Calculated properties

compound  space group  method  result
BC8 germanium  -  r²SCAN  density of states within about 0.2 eV of the Fermi level 0.151 states/eV per atom
Ti2N2O  Cmc21  r2SCANh  calculated smallest direct gap 3.211 eV